DFT results

| Compound | Space group | System | Method | Remark | Result |
|---|---|---|---|---|---|
| GaPdRhTi | I-4m2, tetragonal | neutral Ga vacancy defect (Vac_Ga), 32 atoms per supercell | MS-B86bl | doubtful: the average over energy may be far from the value at the Fermi level itself, and can even change the other way | electronic DOS in a window of about ±0.4 eV centered on the Fermi energy 0.409 states/eV per atom |
| La8SiBi5 | I-4, tetragonal | - | HSE06 hybrid DFT | - | electronic DOS in a window of about ±0.4 eV centered on the Fermi energy 0.794 states/eV per atom |
| BiLa4As2 | P2_1/m, monoclinic | neutral interstitial As (As_i), 28 atoms per supercell | BEEF-vdW | - | electronic DOS in a window of about ±0.4 eV centered on the Fermi energy 0.804 states/eV per atom |
| RhPt | P4/nmm | neutral Rh-on-Pt antisite, 32-atom cell | r2SCAN+SOC | - | electronic DOS in a window of about ±0.4 eV centered on the Fermi energy 1.408 states/eV per atom |
| ZrNb3Fe8 | R3m | Mo substituting for Zr, 1 in 4 | r2SCAN meta-GGA | - | electronic DOS in a window of about ±0.4 eV centered on the Fermi energy 0.844 states/eV per atom; spin polarization near the Fermi level 22.61 %; total magnetic moment per cell 68.67 μB; maximum local spin moment 2.556 μB |
| Zr3GeSi | Cmmm | - | N12 | - | electronic DOS in a window of about ±0.4 eV centered on the Fermi energy 0.719 states/eV per atom |
| Rh6B2Sn3Bi2 | P-62m, hexagonal | Pd-on-Rh substitution (Pd_Rh), 1/12 substitution | DFT-LDA | - | electronic DOS in a window of about ±0.4 eV centered on the Fermi energy 0.451 states/eV per atom |
| RuO2 | Pa-3, cubic | Gd-on-Ru substitution (Gd_Ru), 1/8 substitution | DFT (PBEsol) | - | electronic DOS in a window of about ±0.4 eV centered on the Fermi energy 0.597 states/eV per atom; spin polarization near the Fermi level 2.29 %; total magnetic moment per cell 6.72 μB; maximum local spin moment 6.710 μB |
| rock-salt CdO | - | Na-on-Cd substitution (Na_Cd), with 6.25% sodium | v2-sregTM | - | electronic DOS in a window of about ±0.4 eV centered on the Fermi energy 0.459 states/eV per atom |
| Sc3AsTe2 | C2/c | neutral Sc vacancy (site 1 of 2), 36-atom cell | DFT (PBEsol) | - | electronic DOS in a window of about ±0.4 eV centered on the Fermi energy 0.480 states/eV per atom |
| WTiC2 | Pmm2 | neutral W vacancy, 32-atom cell | BEEF-vdW | - | electronic DOS in a window of about ±0.4 eV centered on the Fermi energy 0.632 states/eV per atom |
| GaAl5 | P-3m1 | - | SCAN | - | electronic DOS in a window of about ±0.4 eV centered on the Fermi energy 0.391 states/eV per atom |
| Al3Ni2Pt | P4/mmm, tetragonal | - | HISS | - | electronic DOS in a window of about ±0.4 eV centered on the Fermi energy 0.281 states/eV per atom |
| InSr3O | Pm-3m, cubic | Cd-on-In substitution (Cd_In), 1/8 substitution | HSE06 hybrid DFT | - | electronic DOS in a window of about ±0.4 eV centered on the Fermi energy 0.529 states/eV per atom |
| AlGaIn4Sb6 | C2, monoclinic | - | DFT-LDA | - | electronic DOS in a window of about ±0.4 eV centered on the Fermi energy 0.406 states/eV per atom |
| Ag6Au8Pt | R-3, rhombohedral | - | r2SCAN meta-GGA | - | electronic DOS in a window of about ±0.4 eV centered on the Fermi energy 0.256 states/eV per atom |